DFT results

AuSiP in R3m, holes
functional: HSE06 + SOC
thermoelectric power (TEP) at 900 K with doping of 1e+18 per cubic centimetre: 817 uV/K
thermoelectric power (TEP) at 900 K with doping of 1e+19 per cubic centimetre: 634 uV/K
thermoelectric power (TEP) at 900 K with doping of 1e+20 per cubic centimetre: 436 uV/K
thermoelectric power (TEP) at 900 K with doping of 1e+21 per cubic centimetre: 238 uV/K

ThAu2Si2 in I4/mmm, hole carriers
functional: r2SCAN + SOC
remark: The undoped crystal's own electrons and holes change the coefficient by 10 μV/K or more up to 10²¹ per cm³ at 300 K, up to 10²¹ at 600 K and up to 10²¹ at 900 K, and the second set's often at heavier doping and lower temperature too. Those values, of which some even have their sign reversed, hang on the overlap, and on giving electrons and holes the same relaxation time. r2SCAN can close a real gap
thermoelectric power (TEP) at 900 K with doping of 1e+18 per cubic centimetre: 3 uV/K
thermoelectric power (TEP) at 900 K with doping of 1e+19 per cubic centimetre: 3 uV/K
thermoelectric power (TEP) at 900 K with doping of 1e+20 per cubic centimetre: 3 uV/K
thermoelectric power (TEP) at 900 K with doping of 1e+21 per cubic centimetre: 0 uV/K